GGA-PBEsol gives adsorbed Nb cluster of size n = 5 on Ir(111) (unreacted with the surface) (remark: the same calculation in r2SCAN+rVV10 missed its lab check) a relative energy of the upright or heaped isomer with respect to the flat-lying isomer of 1.08 eV.
GGA-PBEsol gives adsorbed Zn cluster of size n = 5 on Ta(110) (unreacted with the surface) (remark: the same calculation in r2SCAN+rVV10 missed its lab check) a relative energy of the upright or heaped isomer with respect to the flat-lying isomer of 0.58 eV.
r2SCAN+rVV10 predicts that a 3-atom bismuth cluster supported on monolayer SnS₂ in the 1T phase (unreacted with the surface) (remark: this method missed its lab check) has a relative energy of the upright or heaped isomer with respect to the flat-lying isomer of 1.04 eV.
HSE06+D3(BJ)//r2SCAN+rVV10 gives Mg_6 on the (101) surface of α-cristobalite SiO₂ bearing 4.9 F atoms per nm² (unreacted with the surface) (remark: the same calculation in r2SCAN+rVV10 missed its lab check; the flat form isn't level) a relative energy of the upright or heaped isomer with respect to the flat-lying isomer of -0.55 eV.